{"formula": "orthorhombic YH2BO4", "sg": "Fdd2, no. 43", "xc": "HSE06", "net spin moment [Bohr magnetons per atom]": 0.00}
{"formula": "cubic Cs2ThUO6", "sg": "Fm-3m, no. 225", "xc": "r²SCAN", "net spin moment [Bohr magnetons per atom]": 0.00}
{"formula": "cubic MnNiSn", "sg": "F-43m, no. 216", "xc": "r²SCAN", "net spin moment [Bohr magnetons per atom]": 1.24}
{"formula": "monoclinic LiAlSi2O6", "sg": "C2, no. 5", "xc": "r²SCAN", "net spin moment [Bohr magnetons per atom]": 0.00}
{"formula": "YNbN2I2", "sg": "C2/m", "xc": "r2SCAN+rVV10", "net spin moment [Bohr magnetons per atom]": 0.00}
{"formula": "monoclinic LuMnFeO4", "sg": "P21/m, no. 11", "xc": "r²SCAN", "net spin moment [Bohr magnetons per atom]": 0.00}
{"formula": "cubic LiF", "sg": "Fm-3m, no. 225", "xc": "GGA-PBE", "net spin moment [Bohr magnetons per atom]": 0.00}
{"formula": "trigonal Cu2HfS3", "sg": "P31m, no. 157", "xc": "GGA-PBE", "net spin moment [Bohr magnetons per atom]": 0.00}
{"formula": "trigonal Ca5MgPb3", "sg": "P3m1, no. 156", "xc": "r²SCAN", "net spin moment [Bohr magnetons per atom]": 0.00}
{"formula": "GdOI", "sg": "Pmmn", "xc": "r2SCAN+rVV10", "net spin moment [Bohr magnetons per atom]": 0.00}
{"formula": "tetragonal SrB2C2", "sg": "I4/mcm, no. 140", "xc": "r²SCAN", "net spin moment [Bohr magnetons per atom]": 0.00}
{"formula": "tetragonal Mg2PCl", "sg": "I-42d, no. 122", "xc": "r2SCAN+rVV10", "net spin moment [Bohr magnetons per atom]": 0.00}